1. amorphous InGaZnO4 of low density (5.53 g/cm³), Ga atom (with a share of the trapped electrons; neighbours O at 1.87 and 2.03 Å; nearest metal Zn at 2.53 Å; 3.81 Å from the defect) at interstitial H (charge -1; as a hydroxyl; nearest metals Ga at 2.2 Å, Zn at 2.4 Å, In at 2.7 Å, Ga at 2.8 Å and Zn at 2.9 Å): LAK on r2SCAN geometries (remark: such values missed their lab check; a learned potential made the glass; metals trap two of the electrons, and in HSE06 such forms are almost never as stable as charge +1; includes a lasting rearrangement of the glass; the sign means little, as η is near 1) quadrupole coupling C_Q of ⁷¹Ga 44.8 MHz, field-gradient asymmetry η 1
2. amorphous Ga2O3, Ga atom (bonded to 4 O; to 5 O without the defect; 3.68 Å from the defect) at interstitial H (charge -1; as a hydroxyl; nearest metals Ga at 2.0 Å, Ga at 2.5 Å, Ga at 2.5 Å, Ga at 3.1 Å and Ga at 3.7 Å): LAK on r2SCAN geometries (remark: such values missed their lab check; a learned potential made the glass; metals trap two of the electrons, and in HSE06 such forms are almost never as stable as charge +1) quadrupole coupling C_Q of ⁷¹Ga 19.1 MHz